| Crystal | Symmetry | Method | Result |
|---|---|---|---|
| EuAg3P2S8 | C2/c | DFT-r2SCAN | n(Ag 4d) per atom summed over filled states 9.8; E_F-referenced center of mass of the occupied Ag 4d partial DOS -3.19 eV; n(Eu 5d) per atom summed over filled states 1.6; n(Eu 4f) per atom summed over filled states 6.6; E_F-referenced center of mass of the occupied Eu 4f partial DOS -0.71 eV; n(P 3p) per atom summed over filled states 2.8 |
| intermetallic SrPt | Cmcm | DFT-r2SCAN | n(Pt 5d) per atom summed over filled states 9.5; E_F-referenced center of mass of the occupied Pt 5d partial DOS -2.15 eV |
| potassium nickel plutonium sulfide KNiPu2S4 | Cmcm | DFT-r2SCAN | n(K 3p) per atom summed over filled states 6.0; E_F-referenced center of mass of the occupied K 3p partial DOS -14.37 eV; n(Ni 3d) per atom summed over filled states 8.7; E_F-referenced center of mass of the occupied Ni 3d partial DOS -1.82 eV; n(Pu 6d) per atom summed over filled states 2.1; n(Pu 5f) per atom summed over filled states 5.3 |
| NbNi9As2 | P4/mmm | DFT-r2SCAN | n(Nb 4d) per atom summed over filled states 4.3; E_F-referenced center of mass of the occupied Nb 4d partial DOS -3.84 eV; n(Ni 3d) per atom summed over filled states 8.8; E_F-referenced center of mass of the occupied Ni 3d partial DOS -2.29 eV; n(As 4s) per atom summed over filled states 1.7; E_F-referenced center of mass of the occupied As 4s partial DOS -12.72 eV |